First-principles data

Nd₂NiO₄ (Fmmm), at 10 GPa by PBEsol => longest Nd–neighbour distance in the first coordination sphere 2.654 Å, relative change in volume ΔV/V0 -5.177 %